DFT results

bare (100) face of TiN, surface Ti atom (bonded to 5 N, and to O of the adsorbate; level with the adsorbate-free surface's top heavy atom; one of 2 alike) beside intact adsorbed CO2, adsorbed at a surface density of 0.86 × 10¹⁴ per cm²
functional: r2SCAN+rVV10
shortest Ti-N bond distance: 2.00 Å
longest Ti–N bond: 2.23 Å
surface–adsorbate Ti–O bond length: 2.21 Å